Simulation summary

Task: estimate the LDA result for BiBrCa₄ClP in P2/m.
Answer: electron effective mass 0.31 m_e

Q: What does mBJ give for CdLi₂Se₃SnTe in Cm?
A: The electron effective mass is 0.26 m_e.

Task: estimate the AM05 result for O₅PbW in Cm.
Answer: electron effective mass 0.59 m_e

Task: estimate the HSE06 result for BeP₂Sb₂Si₂Zn in C2.
Answer: electron effective mass 0.32 m_e

Task: estimate the PBEsol result for half-Heusler GeIrTa.
Answer: electron effective mass 0.26 m_e

Task: estimate the HISS result for CdF₆InMo in P312.
Answer: electron effective mass 0.63 m_e

Task: estimate the mBEEF result for Cd2Be2S3Se in Amm2.
Answer: electron effective mass 0.26 m_e

Q: What does HSEsol give for GaAlBAs3 in Imm2?
A: The electron effective mass is 0.34 m_e.

Task: estimate the r2SCAN result for Br₆PoRb₂ in I4/m.
Answer: electron effective mass 0.60 m_e

Q: What does HSE06 give for AgAl₂ISe₃ in Cm?
A: The electron effective mass is 0.21 m_e.

Q: What does GLLB-SC give for BeZnS2 in P-4m2?
A: The electron effective mass is 0.45 m_e.

Q: What does r2SCAN give for AlLiO₆PbSn in R3?
A: The electron effective mass is 0.32 m_e.

Q: What does rVV10 give for SnGe3S3Te in Pm (remark: doubtful)?
A: The electron effective mass is 0.60 m_e.

Q: What does r2SCAN give for Al₆As₅GaP₂ in R3m?
A: The electron effective mass is 0.33 m_e.

Q: What does r2SCAN+D3(BJ) give for F₆Fr₃Y in I4/m?
A: The electron effective mass is 0.41 m_e.

Q: What does HSE06 give for BaGa₂O₄ in Ama2?
A: The electron effective mass is 0.38 m_e.

Task: estimate the TASK result for AsBeLi in P6₃/mmc.
Answer: electron effective mass 0.31 m_e

Task: estimate the r2SCAN result for BrCs₂HfI₅ in I4mm (remark: doubtful).
Answer: electron effective mass 1.17 m_e

Q: What does r2SCAN give for Be₂Mg₂SeTe₃ in P4̄m2?
A: The electron effective mass is 0.35 m_e.

Task: estimate the BLYP result for AgCaCsTe₂ in I4̄m2.
Answer: electron effective mass 0.21 m_e

Q: What does GLLB-SC give for CaGeF6 in Fm-3m?
A: The electron effective mass is 0.85 m_e.

Task: estimate the rVV10 result for At₂Cl in C2.
Answer: electron effective mass 0.60 m_e

Q: What does EV93 give for In2LuAlSe4S2 in P1?
A: The electron effective mass is 0.18 m_e.

Q: What does mBEEF give for BeZn3SeTe3 in Amm2?
A: The electron effective mass is 0.15 m_e.

Task: estimate the r2SCAN+rVV10 result for K4SnGeSe2Te2 in Pm.
Answer: electron effective mass 0.36 m_e

Task: estimate the vdW-DF-cx result for H₂ILa in R3̄m.
Answer: electron effective mass 1.78 m_e

Task: estimate the PBEsol result for InN₄ScY₂ in Cmmm.
Answer: electron effective mass 0.25 m_e

Q: What does PBEsol give for CaKP in P6̄2m?
A: The electron effective mass is 0.16 m_e.

Task: estimate the HSE06 result for Ca₂F₂Se in I4/mmm.
Answer: electron effective mass 1.27 m_e

Task: estimate the PBEsol result for SrCuYS3 in Cmcm.
Answer: electron effective mass 0.69 m_e

Task: estimate the r2SCAN+D3(BJ) result for Al2Ge4O11 in P-1.
Answer: electron effective mass 0.44 m_e

Q: What does vdW-DF2 give for CsKMg₄P₄Rb₂ in I4mm?
A: The electron effective mass is 0.17 m_e.